DFT results

* substitutional Mg on an Ga site with added H near the amorphous Al2O3/amorphous InGaZnO4 interface, a-InGaZnO4 side of interface 1, d = 2.3 Å: HSE06 (remark: one site in one model; this method missed its lab check) isotropic 17O hyperfine parameter at the most spin-polarized atom in charge state +1 -53.5 MHz
* O interstitial near the amorphous SiO2/amorphous InGaZnO4 interface, 2.9 Å into the amorphous InGaZnO4 from interface 2, bonded to 2 O + 1 Zn at charge +2, bonded to 1 In + 1 Si + 2 Zn at charge -2: HSE06 (remark: one site in one model; its depth differs with its charge; this method missed its lab check) isotropic 17O hyperfine parameter at the most spin-polarized atom in charge state +1 -54.2 MHz